Calculated properties

Crystal; Symmetry; Case; Method; Remark; Result
rutile GeO2; -; Fe substitutional on Ge, energetically preferred configuration in each charge state; DFT-HSE06; "the supercell may bias an open shell's anisotropy; not checked against measurements"; "change in formation energy at a hydrostatic volume change of -1.5% (charge -1, Fermi level at the valence band top) 116 meV; change in formation energy at a hydrostatic volume change of +1.5% (charge -1, Fermi level at the valence band top) -111 meV; change in formation energy at -2% biaxial strain in the (001) plane (charge -1, Fermi level at the valence band top) 195 meV; change in formation energy at +2% biaxial strain in the (001) plane (charge -1, Fermi level at the valence band top) -139 meV; change in formation energy at -1% strain under uniaxial stress along [100] (charge -1, Fermi level at the valence band top) 29 meV; change in formation energy at +1% strain under uniaxial stress along [100] (charge -1, Fermi level at the valence band top) -18 meV"
hexagonal GaN; -; Os substitutional on Ga, energetically preferred configuration in each charge state; DFT-HSE06; not checked against measurements; "change in formation energy at a hydrostatic volume change of -1.5% (charge 0) 72 meV; change in formation energy at a hydrostatic volume change of +1.5% (charge 0) -70 meV; change in formation energy at -2% biaxial strain in the (001) plane (charge 0) 220 meV; change in formation energy at +2% biaxial strain in the (001) plane (charge 0) -254 meV; change in formation energy at -1% strain under uniaxial stress along [100] in the most favourable orientation (charge 0) 3 meV; change in formation energy at +1% strain under uniaxial stress along [100] in the most favourable orientation (charge 0) -67 meV"
α-Fe; -; Y at a substitutional site; RPBE; this method missed its lab check; "change in formation energy at a hydrostatic volume change of -1.5% 256 meV; change in formation energy at a hydrostatic volume change of +1.5% -255 meV; change in formation energy at -2% biaxial strain in the (110) plane 399 meV; change in formation energy at +2% biaxial strain in the (110) plane -365 meV; change in formation energy at -1% strain under uniaxial stress along [100] 51 meV; change in formation energy at +1% strain under uniaxial stress along [100] -52 meV"
2H-AlN; -; Y substitutional on Al paired with a B substitutional on Al, energetically preferred configuration in each charge state; DFT-HSE06; not checked against measurements; "change in formation energy at a hydrostatic volume change of -1.5% (charge +1, Fermi level at the valence band top) 164 meV; change in formation energy at a hydrostatic volume change of +1.5% (charge +1, Fermi level at the valence band top) -162 meV; change in formation energy at -2% biaxial strain in the (001) plane (charge +1, Fermi level at the valence band top) 248 meV; change in formation energy at +2% biaxial strain in the (001) plane (charge +1, Fermi level at the valence band top) -318 meV; change in formation energy at -1% strain under uniaxial stress along [100] in the most favourable orientation (charge +1, Fermi level at the valence band top) -42 meV; change in formation energy at +1% strain under uniaxial stress along [100] in the most favourable orientation (charge +1, Fermi level at the valence band top) -97 meV"
ordered Hf0.5Zr0.5O2; Pc; Ta substitutional on Hf paired with a C substitutional on O, ordered alloy, ground-state structure in each charge state; DFT-HSE06; not checked against measurements; "change in formation energy at a hydrostatic volume change of -1.5% (charge +3, Fermi level at the valence band top) 86 meV; change in formation energy at a hydrostatic volume change of +1.5% (charge +3, Fermi level at the valence band top) -105 meV; change in formation energy at -2% biaxial strain in the (001) plane (charge +3, Fermi level at the valence band top) 178 meV; change in formation energy at +2% biaxial strain in the (001) plane (charge +3, Fermi level at the valence band top) -257 meV; change in formation energy at -1% strain under uniaxial stress along [100] (charge +3, Fermi level at the valence band top) 52 meV; change in formation energy at +1% strain under uniaxial stress along [100] (charge +3, Fermi level at the valence band top) -54 meV"
monoclinic Ga2O3; -; H interstitial defect paired with a Hf substitutional on Ga, energetically preferred configuration in each charge state; DFT-HSE06; not checked against measurements; "change in formation energy at a hydrostatic volume change of -1.5% (charge 0) 204 meV; change in formation energy at a hydrostatic volume change of +1.5% (charge 0) -197 meV; change in formation energy at -2% biaxial strain in the (001) plane (charge 0) 477 meV; change in formation energy at +2% biaxial strain in the (001) plane (charge 0) -454 meV; change in formation energy at -1% strain under uniaxial stress along [100] (charge 0) 67 meV; change in formation energy at +1% strain under uniaxial stress along [100] (charge 0) -61 meV"
cassiterite (SnO2); -; Rh substitutional on Sn, energetically preferred configuration in each charge state; DFT-HSE06; not checked against measurements; "change in formation energy at a hydrostatic volume change of -1.5% (charge -1, Fermi level at the valence band top) -44 meV; change in formation energy at a hydrostatic volume change of +1.5% (charge -1, Fermi level at the valence band top) 40 meV; change in formation energy at -2% biaxial strain in the (001) plane (charge -1, Fermi level at the valence band top) -67 meV; change in formation energy at +2% biaxial strain in the (001) plane (charge -1, Fermi level at the valence band top) 68 meV; change in formation energy at -1% strain under uniaxial stress along [100] (charge -1, Fermi level at the valence band top) -5 meV; change in formation energy at +1% strain under uniaxial stress along [100] (charge -1, Fermi level at the valence band top) 8 meV"
C; Fd-3m; Ge on C's site next to N on C's site, in its lowest form at each charge; DFT-HSE06; -; "change in formation energy at a hydrostatic volume change of -1.5% (charge -1, Fermi level at the valence band top) 569 meV; change in formation energy at a hydrostatic volume change of +1.5% (charge -1, Fermi level at the valence band top) -558 meV; change in formation energy at -2% biaxial strain in the (001) plane in the most favourable orientation (charge -1, Fermi level at the valence band top) 659 meV; change in formation energy at +2% biaxial strain in the (001) plane in the most favourable orientation (charge -1, Fermi level at the valence band top) -1798 meV; change in formation energy at -1% strain under uniaxial stress along [110] in the most favourable orientation (charge -1, Fermi level at the valence band top) 105 meV; change in formation energy at +1% strain under uniaxial stress along [110] in the most favourable orientation (charge -1, Fermi level at the valence band top) -581 meV"
HfO2; Pca21; Mg on Hf's site next to Ta on Hf's site, in its lowest form at each charge; DFT-HSE06; not checked against measurements; "change in formation energy at a hydrostatic volume change of -1.5% (charge -1, Fermi level at the valence band top) -42 meV; change in formation energy at a hydrostatic volume change of +1.5% (charge -1, Fermi level at the valence band top) 28 meV; change in formation energy at -2% biaxial strain in the (001) plane (charge -1, Fermi level at the valence band top) -189 meV; change in formation energy at +2% biaxial strain in the (001) plane (charge -1, Fermi level at the valence band top) 34 meV; change in formation energy at -1% strain under uniaxial stress along [100] (charge -1, Fermi level at the valence band top) -34 meV; change in formation energy at +1% strain under uniaxial stress along [100] (charge -1, Fermi level at the valence band top) 20 meV"
zinc-blende GaAs; -; antisite Ga on the As sublattice paired with a B substitutional on Ga, energetically preferred configuration in each charge state; DFT-HSE06; the spin is unsure; "change in formation energy at a hydrostatic volume change of -1.5% (charge 0) -93 meV; change in formation energy at a hydrostatic volume change of +1.5% (charge 0) 82 meV; change in formation energy at +2% biaxial strain in the (001) plane in the most favourable orientation (charge 0) 34 meV; change in formation energy at -1% strain under uniaxial stress along [110] in the most favourable orientation (charge 0) -89 meV; change in formation energy at +1% strain under uniaxial stress along [110] in the most favourable orientation (charge 0) 13 meV"
zinc-blende GaSb; -; antisite Ga on the Sb sublattice paired with antisite Ga on the Sb sublattice, energetically preferred configuration in each charge state; DFT-HSE06; "the pair may not be bound; not checked against measurements"; "change in formation energy at a hydrostatic volume change of -1.5% (charge -3, Fermi level at the valence band top) -70 meV; change in formation energy at -2% biaxial strain in the (001) plane in the most favourable orientation (charge -3, Fermi level at the valence band top) -448 meV; change in formation energy at -1% strain under uniaxial stress along [110] in the most favourable orientation (charge -3, Fermi level at the valence band top) -261 meV; change in formation energy at +1% strain under uniaxial stress along [110] in the most favourable orientation (charge -3, Fermi level at the valence band top) -96 meV"
BN; F-43m; C substitutional on N paired with a C substitutional on N, energetically preferred configuration in each charge state; DFT-HSE06; not checked against measurements; "change in formation energy at a hydrostatic volume change of -1.5% (charge +1, Fermi level at the valence band top) 170 meV; change in formation energy at a hydrostatic volume change of +1.5% (charge +1, Fermi level at the valence band top) -174 meV; change in formation energy at +1% strain under uniaxial stress along [110] in the most favourable orientation (charge +1, Fermi level at the valence band top) -78 meV"
rhombohedral LaAlO3; R-3c; Co on Al's site, in its lowest form at each charge; DFT-HSE06; "rough, as the host's stress is far from linear; not checked against measurements"; "change in formation energy at a hydrostatic volume change of -1.5% (charge 0) -4 meV; change in formation energy at a hydrostatic volume change of +1.5% (charge 0) 4 meV; change in formation energy at -2% biaxial strain in the (001) plane (charge 0) -18 meV; change in formation energy at +2% biaxial strain in the (001) plane (charge 0) -16 meV; change in formation energy at -1% strain under uniaxial stress along [100] (charge 0) -3 meV; change in formation energy at +1% strain under uniaxial stress along [100] (charge 0) -3 meV"
HfSiO4; I41/amd; N on O's site next to P on Si's site, in its lowest form at each charge; DFT-HSE06; not checked against measurements; "change in formation energy at a hydrostatic volume change of -1.5% (charge 0) -14 meV; change in formation energy at a hydrostatic volume change of +1.5% (charge 0) 11 meV; change in formation energy at -2% biaxial strain in the (001) plane (charge 0) 28 meV; change in formation energy at +2% biaxial strain in the (001) plane (charge 0) -54 meV; change in formation energy at -1% strain under uniaxial stress along [100] in the most favourable orientation (charge 0) 6 meV; change in formation energy at +1% strain under uniaxial stress along [100] in the most favourable orientation (charge 0) -14 meV"
zinc-blende ZnS; F-43m; Mn on Zn's site, in its lowest form at each charge; DFT-HSE06; not checked against measurements; "change in formation energy at a hydrostatic volume change of -1.5% (charge 0) 34 meV; change in formation energy at a hydrostatic volume change of +1.5% (charge 0) -33 meV; change in formation energy at -2% biaxial strain in the (001) plane (charge 0) 33 meV; change in formation energy at +2% biaxial strain in the (001) plane (charge 0) -40 meV; change in formation energy at -1% strain under uniaxial stress along [110] (charge 0) 9 meV; change in formation energy at +1% strain under uniaxial stress along [110] (charge 0) -10 meV"
sapphire (Al2O3); -; Zr substitutional on Al paired with a F substitutional on O, energetically preferred configuration in each charge state; DFT-HSE06; "the spin is unsure; not checked against measurements"; "change in formation energy at a hydrostatic volume change of -1.5% (charge 0) 408 meV; change in formation energy at a hydrostatic volume change of +1.5% (charge 0) -401 meV; change in formation energy at -2% biaxial strain in the (001) plane (charge 0) 555 meV; change in formation energy at -1% strain under uniaxial stress along [100] in the most favourable orientation (charge 0) 48 meV; change in formation energy at +1% strain under uniaxial stress along [100] in the most favourable orientation (charge 0) -200 meV"
alpha-quartz SiO2; -; Cu interstitial defect paired with a Ga substitutional on Si, energetically preferred configuration in each charge state; DFT-HSE06; not checked against measurements; "change in formation energy at a hydrostatic volume change of -1.5% (charge 0) 68 meV; change in formation energy at a hydrostatic volume change of +1.5% (charge 0) -63 meV; change in formation energy at -2% biaxial strain in the (001) plane (charge 0) 209 meV; change in formation energy at +2% biaxial strain in the (001) plane (charge 0) -186 meV; change in formation energy at -1% strain under uniaxial stress along [100] in the most favourable orientation (charge 0) 27 meV; change in formation energy at +1% strain under uniaxial stress along [100] in the most favourable orientation (charge 0) -60 meV"
bcc Nb; -; Ir at a substitutional site; DFT-PBEsol; "this method makes the host too soft in shear; a doubtful electronic state; this method missed its lab check"; "change in formation energy at a hydrostatic volume change of -1.5% -88 meV; change in formation energy at a hydrostatic volume change of +1.5% 88 meV; change in formation energy at -2% biaxial strain in the (110) plane -41 meV; change in formation energy at +2% biaxial strain in the (110) plane 84 meV; change in formation energy at -1% strain under uniaxial stress along [100] -19 meV; change in formation energy at +1% strain under uniaxial stress along [100] 17 meV"
cubic GaP; -; Zn substitutional on Ga paired with a Te substitutional on P, energetically preferred configuration in each charge state; DFT-HSE06; not checked against measurements; "change in formation energy at a hydrostatic volume change of -1.5% (charge 0) 120 meV; change in formation energy at a hydrostatic volume change of +1.5% (charge 0) -117 meV; change in formation energy at -2% biaxial strain in the (001) plane in the most favourable orientation (charge 0) 178 meV; change in formation energy at +2% biaxial strain in the (001) plane in the most favourable orientation (charge 0) -183 meV; change in formation energy at -1% strain under uniaxial stress along [110] in the most favourable orientation (charge 0) 41 meV; change in formation energy at +1% strain under uniaxial stress along [110] in the most favourable orientation (charge 0) -47 meV"
zinc-blende ZnSe; F-43m; vacancy of Se next to a vacancy of Se, in its lowest form at each charge; DFT-HSE06; "the pair may not be bound; not checked against measurements"; "change in formation energy at a hydrostatic volume change of -1.5% (charge +4, Fermi level at the valence band top) 334 meV; change in formation energy at a hydrostatic volume change of +1.5% (charge +4, Fermi level at the valence band top) -339 meV; change in formation energy at -2% biaxial strain in the (001) plane in the most favourable orientation (charge +4, Fermi level at the valence band top) 565 meV; change in formation energy at +2% biaxial strain in the (001) plane in the most favourable orientation (charge +4, Fermi level at the valence band top) -42 meV; change in formation energy at -1% strain under uniaxial stress along [110] in the most favourable orientation (charge +4, Fermi level at the valence band top) 262 meV; change in formation energy at +1% strain under uniaxial stress along [110] in the most favourable orientation (charge +4, Fermi level at the valence band top) -5 meV"
rock-salt TiN; Fm-3m; S on Ti's site; DFT-PBEsol; not checked against measurements; "change in formation energy at a hydrostatic volume change of -1.5% 61 meV; change in formation energy at a hydrostatic volume change of +1.5% -75 meV; change in formation energy at -2% biaxial strain in the (001) plane 90 meV; change in formation energy at +2% biaxial strain in the (001) plane -197 meV; change in formation energy at -1% strain under uniaxial stress along [100] 26 meV; change in formation energy at +1% strain under uniaxial stress along [100] -35 meV"
A-type La2O3; -; N substitutional on O paired with an Al substitutional on La, energetically preferred configuration in each charge state; DFT-HSE06; "the supercell may bias an open shell's anisotropy; not checked against measurements"; "change in formation energy at a hydrostatic volume change of -1.5% (charge +4, Fermi level at the valence band top) 115 meV; change in formation energy at a hydrostatic volume change of +1.5% (charge +4, Fermi level at the valence band top) -132 meV; change in formation energy at -2% biaxial strain in the (001) plane (charge +4, Fermi level at the valence band top) 291 meV; change in formation energy at +2% biaxial strain in the (001) plane (charge +4, Fermi level at the valence band top) -10 meV; change in formation energy at -1% strain under uniaxial stress along [100] in the most favourable orientation (charge +4, Fermi level at the valence band top) 122 meV; change in formation energy at +1% strain under uniaxial stress along [100] in the most favourable orientation (charge +4, Fermi level at the valence band top) 11 meV"
wurtzite ZnO; P63mc; Pd substitutional on Zn, energetically preferred configuration in each charge state; DFT-HSE06; not checked against measurements; "change in formation energy at a hydrostatic volume change of -1.5% (charge +1, Fermi level at the valence band top) 94 meV; change in formation energy at a hydrostatic volume change of +1.5% (charge +1, Fermi level at the valence band top) -92 meV; change in formation energy at -2% biaxial strain in the (001) plane (charge +1, Fermi level at the valence band top) 156 meV; change in formation energy at +2% biaxial strain in the (001) plane (charge +1, Fermi level at the valence band top) -179 meV; change in formation energy at -1% strain under uniaxial stress along [100] in the most favourable orientation (charge +1, Fermi level at the valence band top) 39 meV; change in formation energy at +1% strain under uniaxial stress along [100] in the most favourable orientation (charge +1, Fermi level at the valence band top) -9 meV"
diamond-cubic Ge; Fd-3m; S at a substitutional site paired with Al at a substitutional site, energetically preferred configuration in each charge state; DFT-HSE06; -; "change in formation energy at a hydrostatic volume change of -1.5% (charge -1, Fermi level at the valence band top) 16 meV; change in formation energy at a hydrostatic volume change of +1.5% (charge -1, Fermi level at the valence band top) -24 meV; change in formation energy at -2% biaxial strain in the (001) plane in the most favourable orientation (charge -1, Fermi level at the valence band top) -169 meV; change in formation energy at -1% strain under uniaxial stress along [110] in the most favourable orientation (charge -1, Fermi level at the valence band top) -108 meV; change in formation energy at +1% strain under uniaxial stress along [110] in the most favourable orientation (charge -1, Fermi level at the valence band top) -112 meV"
monoclinic ZrO2; P21/c; C on O's site next to Y on Zr's site, in its lowest form at each charge; DFT-HSE06; "the supercell may bias an open shell's anisotropy; not checked against measurements"; "change in formation energy at a hydrostatic volume change of -1.5% (charge 0) 177 meV; change in formation energy at a hydrostatic volume change of +1.5% (charge 0) -163 meV; change in formation energy at -2% biaxial strain in the (001) plane (charge 0) 461 meV; change in formation energy at +2% biaxial strain in the (001) plane (charge 0) -474 meV; change in formation energy at -1% strain under uniaxial stress along [100] (charge 0) 104 meV; change in formation energy at +1% strain under uniaxial stress along [100] (charge 0) -109 meV"
4H-SiC; -; Si-site vacancy paired with an As substitutional on Si, energetically preferred configuration in each charge state; DFT-HSE06; not checked against measurements; "change in formation energy at a hydrostatic volume change of -1.5% (charge -3, Fermi level at the valence band top) 151 meV; change in formation energy at a hydrostatic volume change of +1.5% (charge -3, Fermi level at the valence band top) -161 meV; change in formation energy at -2% biaxial strain in the (001) plane (charge -3, Fermi level at the valence band top) 114 meV; change in formation energy at +2% biaxial strain in the (001) plane (charge -3, Fermi level at the valence band top) -778 meV; change in formation energy at -1% strain under uniaxial stress along [100] in the most favourable orientation (charge -3, Fermi level at the valence band top) -129 meV; change in formation energy at +1% strain under uniaxial stress along [100] in the most favourable orientation (charge -3, Fermi level at the valence band top) -207 meV"
cubic BAs; F-43m; Cu substitutional on B, energetically preferred configuration in each charge state; DFT-HSE06; not checked against measurements; "change in formation energy at a hydrostatic volume change of -1.5% (charge -2, Fermi level at the valence band top) 159 meV; change in formation energy at a hydrostatic volume change of +1.5% (charge -2, Fermi level at the valence band top) -157 meV; change in formation energy at -2% biaxial strain in the (001) plane in the most favourable orientation (charge -2, Fermi level at the valence band top) 94 meV; change in formation energy at +2% biaxial strain in the (001) plane in the most favourable orientation (charge -2, Fermi level at the valence band top) -715 meV; change in formation energy at -1% strain under uniaxial stress along [110] in the most favourable orientation (charge -2, Fermi level at the valence band top) -64 meV; change in formation energy at +1% strain under uniaxial stress along [110] in the most favourable orientation (charge -2, Fermi level at the valence band top) -176 meV"
c-Si; -; H interstitial defect paired with Ag at a substitutional site, energetically preferred configuration in each charge state; DFT-HSE06; -; "change in formation energy at a hydrostatic volume change of -1.5% (charge +1, Fermi level at the valence band top) 86 meV; change in formation energy at a hydrostatic volume change of +1.5% (charge +1, Fermi level at the valence band top) -89 meV; change in formation energy at -2% biaxial strain in the (001) plane in the most favourable orientation (charge +1, Fermi level at the valence band top) 13 meV; change in formation energy at +2% biaxial strain in the (001) plane in the most favourable orientation (charge +1, Fermi level at the valence band top) -235 meV; change in formation energy at -1% strain under uniaxial stress along [110] in the most favourable orientation (charge +1, Fermi level at the valence band top) 16 meV; change in formation energy at +1% strain under uniaxial stress along [110] in the most favourable orientation (charge +1, Fermi level at the valence band top) -95 meV"